ZnO–In2O3–HfO2–GeO2 glass (46.5 mol% ZnO, 16.3 mol% In2O3, 20.9 mol% HfO2, 16.3 mol% GeO2) / r2SCAN+rVV10 (remark: a learned potential made the glass) / minimum thermal conductivity at room temperature (Cahill-Pohl model) 0.89 W m⁻¹ K⁻¹ / high-T Cahill-Watson-Pohl minimum thermal conductivity 0.98 W m⁻¹ K⁻¹ / P-wave velocity VP 4.70 km/s / shear sound velocity 2.40 km/s
amorphous Al85La15 oxide / r2SCAN+rVV10 (remark: a learned potential made the glass) / minimum thermal conductivity at room temperature (Cahill-Pohl model) 1.2 W m⁻¹ K⁻¹ / high-T Cahill-Watson-Pohl minimum thermal conductivity 1.5 W m⁻¹ K⁻¹ / P-wave velocity VP 6.76 km/s / shear sound velocity 3.59 km/s